First-principles data

| compound | space group | system | functional | out-of-plane strain normal to (11-20) [%] |
|---|---|---|---|---|
| CdGaSbS | R3m | (11-20) biaxial strain, ε = +3% | r2SCAN meta-GGA | -1.824 |
| V3NbAl2N2 | P3m1 | -3% biaxial strain in the (11-20) plane | r2SCAN meta-GGA | 2.395 |